[hybrid DFT (HSE06)] beta-silicon nitride (P6₃/m, no. 176), interstitial C (Cᵢ), total magnetization (μB): 1 for q = +3, 0 for q = +2, metastable minimum for q = +2 (remark: such values missed their lab check): relaxation energy (charge +3, from the geometry of charge +2) = 1.57 eV, Huang Rhys factor (charge +3, from the geometry of charge +2) = 22, effective phonon energy (charge +3, along the +3/+2 configuration coordinate) = 66 meV, relaxation energy (charge +2, from the geometry of charge +3) = 1.59 eV, Huang Rhys factor (charge +2, from the geometry of charge +3) = 19, effective phonon energy (charge +2, along the +3/+2 configuration coordinate) = 78 meV
[r²SCAN+rVV10] freestanding (111)-oriented film of R3-phase HfO₂ (5 cation layers thick), indexed to lattice parameters 5.1, 5.1 and 5.1 Å, each 44 Å² cell with 1 additional F⁻ on the positive surface and an equal number of F on O sites of the negative surface (remark: not checked against measurements): energy of the crystal that it was cut from relative to the bulk monoclinic (P21/c) phase = 189.1 meV per cation
[LAK on r²SCAN geometries] a-InGaZnO₄ (low density, 4.75 g/cc), O atom (bonded to 2 Ga and 1 Zn at 1.82 to 2.00 Å), sample 8, generated by quenching, no defect introduced (remark: such values missed their lab check; a learned potential made the glass): quadrupole coupling C_Q of ¹⁷O = 4.66 MHz
[RPBE] the Ca adatom on Ca-terminated C15 Al2Ca(311), ideal cut, lowest-energy termination (remark: not checked against measurements; this ideal face wouldn't be stable in equilibrium): effective formation energy (against the bulk, stoichiometric crystal at 300 °C) = 0.20 eV